r²SCAN+rVV10 gives the reaction PH3(g) + CH3* → PH2* + CH4(g) (exchange with a surface group; the molecule's H atom bonds to the surface group's C atom, and the rest of the molecule stays on the surface) at a surface In atom at the trench's edge on otherwise clean (001) surface of InAs in the β2(2×4) structure (a neighbouring As bears H, 2.96 nm² cell) a ΔE_ZPE of the intrinsic activation barrier (adsorbed state → TS) of -0.09 eV, a zero-point vibrational energy (ZPVE) correction to the TS energy, relative to the separated reactants of -0.02 eV, a ΔE_ZPE of adsorption, prior to reaction of 0.07 eV and a zero-point energy correction to the reaction energy from the separated reactants to the separated products of 0.07 eV.
r²SCAN+rVV10 gives the etch step *RuCl2 + *Cl → RuCl3(g) (the Ru is an adatom, and takes Cl from the terrace) on RuAl(110) with 4.0 Cl per nm² on its terrace (1.00 nm² cell) (remark: its electronic state is in doubt; r2SCAN+rVV10's magnetism here may be an artefact) a ΔZPE‡ of -0.02 eV.
r²SCAN+rVV10 gives the etch step *Zn + *OH + HF(g) → *Zn-F + H2O(g) (HF turning OH into H2O, with its F going to Zn) on amorphous InGaZnO4 slab with an areal density of 6.9 OH per nm² (1.16 nm² cell) (remark: one patch of a glass that a learned potential made; the saddle covers only part of the step; the surface is metastable, as it has a lower form) a change in zero-point energy from the adsorbed state to the transition state of -0.01 eV and a ZPE correction to ETS (referenced to separated reactants) of 0.03 eV.
r²SCAN+rVV10 gives the reaction H2 → H* + H* (dissociative adsorption) on bare WO3(001) slab of the monoclinic polymorph (1.08 nm² cell) a ΔE_ZPE of the intrinsic activation barrier (adsorbed state → TS) of 0.01 eV, a zero-point vibrational energy (ZPVE) correction to the TS energy, relative to the separated reactants of 0.11 eV, a ΔE_ZPE of adsorption, prior to reaction of 0.09 eV and a zero-point vibrational contribution to the energy of reaction, with the separated reactants as the zero of energy and the product as the final state of 0.19 eV.
r²SCAN+rVV10 predicts that the reaction Ga(CH3)3(g) + H* → Ga(CH3)2* + CH4(g) (exchange with a surface group; the molecule's C atom bonds to the surface group's H atom, and the rest of the molecule stays on the surface) at a surface N adatom on H-covered GaN(0001)-2×2 with N adatoms (1.05 nm² cell) has a ΔE_ZPE of the intrinsic activation barrier (adsorbed state → TS) of -0.11 eV and a ΔE_ZPE of adsorption, prior to reaction of 0.03 eV.
r²SCAN+rVV10 predicts that the etch step (*Si)(*SiH)2Si• + BCl3(g) → (*Si)(*SiH)2SiCl + BCl2(g) (the dangling bond taking Cl from BCl3) on H-terminated Si(110) (one H per surface Si atom) (1.25 nm² cell) has a vibrational zero-point correction to ΔE‡ with respect to the pre-reaction adsorption complex of -0.03 eV, a zero-point vibrational energy (ZPVE) contribution to the transition state energy relative to isolated reactants of -0.03 eV, a ΔZPE_ads (before reaction) of 0.01 eV and a zero-point energy correction to the reaction energy from separated reactants to separated products of -0.04 eV.
r²SCAN+rVV10 gives the etch step SOCl2(g) → Cl (on 4 Sr) + SOCl (on 1 O and 3 Sr), with the surface's Ti-O, Sr-O, Sr-O and Sr-O parted (SOCl2 breaking its S-Cl bond) on clean SrO-terminated (001) surface of tetragonal SrTiO3 (1.21 nm² cell) (remark: the path starts from an adduct; the saddle covers only a later part of the step; the saddle may be that of another motion) a vibrational zero-point correction to ΔE‡, relative to the first structure on the path of 0.00 eV.
r²SCAN+rVV10 gives the reaction O-AlMe2* + H2 → O-AlHMe* + CH4 (co-reactant's ligand exchange; following O-H* + AlMe3 → O-AlMe2* + CH4; the grafted Al is bonded to one O and one OH of the surface) on α-cristobalite SiO2(101) with 4.9 single silanols per nm² (1.63 nm² cell) a ΔZPE‡ relative to the adsorbed pre-reaction complex of 0.07 eV, a ZPE contribution to the barrier height measured from the separated reactants of 0.10 eV, a ΔE_ZPE for reactant adsorption before reaction of 0.04 eV and a zero-point energy correction to the reaction energy (separated reactants to separated products) of 0.13 eV.
r²SCAN+rVV10 gives the reaction Si2H5* + H* → SiH2* + SiH4(g) (elimination from an adsorbed fragment; the group's SiH3 leaves with the other site's H) at two bonded surface atoms (Ge-Si2H5 and Ge-H) on otherwise H-covered Ge(110) (1.36 nm² cell) a zero-point energy difference between transition state and initial state of -0.09 eV.
r²SCAN+rVV10 predicts that the ligand transfer F* + SiHCl(CH3)2 → Cl* + SiHF(CH3)2, which hands Cl to a top Ga atom (originally bonded to 6 F) on sixfold-coordinated site on GaF3(01-12) (2.01 nm² cell) has a change in zero-point energy from the adsorbed state to the transition state of -0.02 eV, a ZPE correction to ETS (referenced to separated reactants) of 0.03 eV, a zero-point vibrational energy correction to the adsorption energy before reaction of 0.04 eV and a zero-point energy correction to the reaction energy, from separated reactants to separated products of 0.00 eV.
r²SCAN+rVV10 gives the ligand transfer O* + COF2 → O-COF* + F*, which hands F to a top Al atom (originally bonded to 3 O) on clean amorphous Al2O3 surface (1.11 nm² cell) (remark: one patch of a glass that a learned potential made; the saddle covers only a later part of the step) a change in zero-point energy from the adsorbed state to the transition state of -0.02 eV and a ZPE correction to ETS (referenced to separated reactants) of 0.04 eV.
r²SCAN+rVV10 gives the reaction H2O(g) → OH* + H* (dissociative adsorption; OH goes to the Al atom and H to the Sb atom) at two bonded surface atoms (bare Al and bare Sb) on clean AlSb (110) (1.61 nm² cell) a ΔE_ZPE of the intrinsic activation barrier (adsorbed state → TS) of -0.19 eV, a zero-point vibrational energy (ZPVE) correction to the TS energy, relative to the separated reactants of -0.09 eV, a ΔE_ZPE of adsorption, prior to reaction of 0.10 eV and a zero-point vibrational contribution to the energy of reaction, with the separated reactants as the zero of energy and the product as the final state of -0.05 eV.
r²SCAN+rVV10 gives the reaction CH3* + H* → CH4(g) (recombinative desorption) at two top atoms that face each other across a trough (Al-CH3 and As-H) on (110) surface of AlAs, otherwise clean (1.36 nm² cell) a ZPE correction to the forward activation energy of -0.05 eV and a ΔZPE of the reaction to the separated products of 0.06 eV.